DFT (r2SCAN) gives a Pd_Ge center in germanium (spin-polarized, total moment 0 μB at charge state 0 and 1 μB at charge state -1) (remark: the spin is unsure; this method missed its lab check) an E(0/−) - E_VBM of 0.34 eV and an E_CBM - E(0/−) of 0.10 eV.